Calculated properties

Compound	System	Method	Remark	Result
4-layer stack of H-MoTe2 in AbA BaB AbA BaB stacking	site letters run upward through the stack, cations lowercase and anions uppercase	r2SCAN+rVV10	not checked against measurements	layer 1 character of the conduction-band minimum (bottom layer = 1) 14 %; layer 2 character of the conduction-band minimum (bottom layer = 1) 36 %; layer 3 character of the conduction-band minimum (bottom layer = 1) 36 %; layer 4 character of the conduction-band minimum (bottom layer = 1) 14 %
amorphous InGaZnO4	Ga atom (bonded to 4 O; 3.98 Å from the defect) at an O vacancy (charge 0; the missing O was bonded to 3 In and 1 Ga; nearest metals Ga at 1.8 Å, In at 2.0 Å, In at 2.3 Å, In at 2.6 Å and Ga at 3.6 Å)	HSE06 on r2SCAN geometries	such values missed their lab check; a learned potential made the glass; it may ionize in a larger cell	⁷¹Ga quadrupolar coupling constant C_Q 15.7 MHz
isolated neutral Tc–Ba atom pair	lowest electronic state found, head-on collision, vs. center-of-mass energy	scalar-relativistic MP2	not checked against measurements; less sure, as one determinant describes the pair poorly; far from CCSD(T), as second order isn't enough	closest-approach distance at 1 eV 1.900 angstrom; closest-approach distance at 3 eV 1.816 angstrom
amorphous SiO2 surface bearing 4.1 OH groups per nm²	reaction Ru(tmm)(CO)3 → Ru(tmm)(CO)2* + CO (Ru(tmm)(CO)3 = tricarbonyl(trimethylenemethane)ruthenium) at a full inhibitor layer of (3-aminopropyl)triethoxysilane (bound by APTES + H* → SiC7H18NO2* + C2H6O; 1.4 per nm²), cell footprint 1.45 nm²	rev-vdW-DF2//r2SCAN+rVV10	not checked against measurements; from a constrained structure, not a true saddle; one patch of a glass that a learned potential made; the slab has a lower form	ETS relative to the separated reactants 1.77 eV; barrier height measured from the adsorbed state 2.32 eV; ΔETS = ETS(with inhibitor) − ETS(without inhibitor), best site on each surface 0.69 eV